Computed values

| Formula | Symmetry | System | measured | Theory | Theoretical band gap [eV] |
|---|---|---|---|---|---|
| LiNbO3-type MgTiO$_{3}$ | - | +2% biaxial strain in the (0001) plane, other dimensions held | unstrained MgTiO3 (geikielite, R-3): band gap 3.7 eV | DD-RSH-CAM | 6.6 |
| ScGeTaO$_{6}$ | P4$_{2}$nm | - | - | OFR2 | 2.4 |
| beta-SnS | - | +2% biaxial strain in the (010) plane, other dimensions held | unstrained SnS (orthorhombic distorted rocksalt): band gap 1.1 eV | PBEsol | 0.5 |
| NaMoW$_{2}$Se$_{3}$ | P2$_{1}$/m | - | - | HSE06 | 0.0 |